| Crystal | Symmetry | System | Functional | Frequency below which phonons contribute 50% of κ_L in 100 nm grains [1/cm] | Frequency below which phonons contribute 90% of κ_L in 100 nm grains [1/cm] |
|---|---|---|---|---|---|
| MgBeSe2 | Cm | at 300 K | r2SCAN | 81 | 151 |